According to transition-state theory on HSE06-D3(BJ)//r²SCAN+rVV10, the reaction O-H* + AlMe2Cl → O-AlMe2* + HCl (first ligand exchange) on low-cristobalite SiO2(101) carrying 4.9 single (Q³) SiOH groups per 100 Å² (1.63 nm² cell) (remark: r2SCAN+rVV10 missed its lab check on barriers) has a lg(r/s⁻¹) per vacant site for reaction from the gas phase at 400 °C and 1 Torr of 4.5, a decadic logarithm of the unimolecular rate constant (s⁻¹) for reaction of the adsorbed complex at 100 °C of 3.6, a decadic logarithm of the unimolecular rate constant (s⁻¹) for reaction of the adsorbed complex at 200 °C of 5.4, a decadic logarithm of the unimolecular rate constant (s⁻¹) for reaction of the adsorbed complex at 300 °C of 6.6 and a decadic logarithm of the unimolecular rate constant (s⁻¹) for reaction of the adsorbed complex at 400 °C of 7.5.
According to transition-state theory on ωB97M-V//r²SCAN+rVV10, the reaction AsH3(g) + H* → AsH2* + H2(g) (exchange with a surface group; the two bonds swap partners) at a surface Ge atom on H-covered Ge(001)-2×1 (2.56 nm² cell) (remark: not checked against measurements) has a log rate (base 10, s⁻¹ per free site) with the gas at 1 Torr as the initial state, at 300 °C of -15.6, a log rate (base 10, s⁻¹ per free site) with the gas at 1 Torr as the initial state, at 400 °C of -12.8, a log rate (base 10, s⁻¹ per free site) with the gas at 1 Torr as the initial state, at 500 °C of -10.7, a log k (base 10, s⁻¹) referenced to the adsorbed state, T = 300 °C of -8.0, a log k (base 10, s⁻¹) referenced to the adsorbed state, T = 400 °C of -5.0 and a log k (base 10, s⁻¹) referenced to the adsorbed state, T = 500 °C of -2.7.
According to transition-state theory on r²SCAN+rVV10, the reaction N-SiMe(NMe2)2* + NH3 → N-SiMe(NH2)(NMe2)* + HNMe2 (co-reactant's ligand exchange; following N-H* + SiMe(NMe2)3 → N-SiMe(NMe2)2* + HNMe2; the grafted Si is bonded to one NH of the surface) on β-Si3N4(0001) slab with 6.0 NH2 and 6.0 NH surface sites per nm² (1.50 nm² cell) (remark: this method missed its lab check on barriers) has a lg(r/s⁻¹) per vacant site for reaction from the gas phase at 100 °C and 1 Torr of -14.8, a lg(r/s⁻¹) per vacant site for reaction from the gas phase at 200 °C and 1 Torr of -11.4, a lg(r/s⁻¹) per vacant site for reaction from the gas phase at 300 °C and 1 Torr of -9.1, a lg(r/s⁻¹) per vacant site for reaction from the gas phase at 400 °C and 1 Torr of -7.5, a decadic logarithm of the unimolecular rate constant (s⁻¹) for reaction of the adsorbed complex at 100 °C of -10.4 and a decadic logarithm of the unimolecular rate constant (s⁻¹) for reaction of the adsorbed complex at 200 °C of -5.9.
According to transition-state theory on rev-vdW-DF2//r²SCAN+rVV10, the etch step (*Si)(*SiH)2Si(OCH3) + H2O(g) → (*Si)(*SiH)Si(OCH3)(OH) + *SiH2 (H2O breaking the Si-Si chain bond) on Si(110), with one H on each top Si atom (1.25 nm² cell) (remark: r2SCAN+rVV10 missed its lab check on barriers) has a log10 of the rate of passage through the TS in s⁻¹ per free site from the gas-phase reactant at 1 Torr and 25 °C of -26.6, a log10 of the rate of passage through the TS in s⁻¹ per free site from the gas-phase reactant at 1 Torr and 250 °C of -14.2, a log10 of the rate of passage through the TS in s⁻¹ per free site from the gas-phase reactant at 1 Torr and 600 °C of -7.5 and a decadic logarithm of the barrier-crossing rate constant in s⁻¹ from the adsorbed state at 25 °C of -19.7.